Simulation summary

Compound  Symmetry  Case  Functional  Remark  Result  experiment
TaP  I4<sub>1</sub>md  -  PET-OMAD-S (machine-learned potential)  -  V/N 15.4 Å³/atom  -
wurtzite ZnSe(10-10)  -  10.5 Å thick film  PBE  -  theoretical smallest valence-to-conduction band gap at the same k-point 1.650 eV  bulk ZnSe (wurtzite, P63mc): band gap 2.8 eV (0 K, direct)
LaAlGe(110)  I4<sub>1</sub>md  7.7 Å thick film  PBE  -  E<sub>vac</sub> − E<sub>F</sub> 3.55 eV  -
MgGeAs<sub>2</sub>  Pna2<sub>1</sub>  -  HSE06@PBE  -  theoretical smallest valence-to-conduction band gap at the same k-point 1.516 eV  -
HfNi<sub>2</sub>Si<sub>2</sub>(100)  I4/mmm  5.6 Å thick film  PBE  -  D(E) averaged from about 0.2 eV below to about 0.2 eV above E<sub>F</sub> 0.750 states/eV per atom  -
TiSi(010)  Cmmm  8.4 Å thick film  PBE  -  average nearest-neighbor distance ⟨d<sub>NN</sub>⟩ 2.635 angstrom; film thickness (nucleus to nucleus) 6.303 angstrom; shortest interatomic distance 2.634 angstrom  -
ordered Sn<sub>0.125</sub>Si<sub>0.375</sub>Ge<sub>0.5</sub>  R3m  point defect V<sub>Ge</sub><sup>0</sup> (site 3 of 4), vs. pure elements, 32 atoms/cell  PET-OMat-S (machine-learned potential)  -  defect formation enthalpy ΔH<sub>f</sub> 1.27 eV  -
IrCuAl<sub>2</sub>  Pmmm  point defect V<sub>Ir</sub><sup>0</sup>, 32-atom supercell at -3% (100) epitaxial strain  optB88-vdW  -  D(E) averaged from about 0.4 eV below to about 0.4 eV above E<sub>F</sub> 0.309 states/eV per atom  -
BiSbOS<sub>2</sub>  -  2D sheet  SevenNet-l3i5 (machine-learned potential)  -  ΔE<sub>mix</sub> vs. isostructural 2D Sb<sub>2</sub>OS<sub>2</sub> and 2D Bi<sub>2</sub>OS<sub>2</sub> -1.283 meV/atom  -
As2Sb2SeTe5  Pm  sheet, 1 layer  PBE+D3(BJ)  doubtful  ionization potential 4.70 eV  -
RhPd<sub>2</sub>(0001)  P-3m1  6.7 Å thick film  PBE  -  D(E) averaged from about 0.2 eV below to about 0.2 eV above E<sub>F</sub> 2.130 states/eV per atom  -
ordered Hf<sub>0.5</sub>Ti<sub>0.5</sub>N  P-6m2  -  PBEsol  -  unit-cell edge length a 3.030 angstrom; unit-cell parameter c 5.229 angstrom  -
ordered ZnSe<sub>0.4</sub>Te<sub>0.6</sub>  R3m  -  PBEsol  -  heat of formation -0.47 eV/atom  -
ordered GaP<sub>0.5</sub>As<sub>0.5</sub>(100)  Pmn2<sub>1</sub>  7.9 Å thick film  HSE06@PBE  -  ionization potential 5.55 eV  -
corundum-type In<sub>2</sub>O<sub>3</sub>(0001)  -  4.9 Å thick film  PBEsol  doubtful: it includes the strain energy of another functional's geometry  E<sub>surf</sub> 1.17 J m⁻²  -
SnCuO<sub>2</sub>  P4mm  -  PBE+D3(BJ)  -  unit-cell edge length a 3.859 angstrom; unit-cell parameter c 4.044 angstrom; calculated density 5.910 g/cm³; average nearest-neighbor distance ⟨d<sub>NN</sub>⟩ 2.035 angstrom; average layer spacing d<sub>avg</sub> 4.043 angstrom  -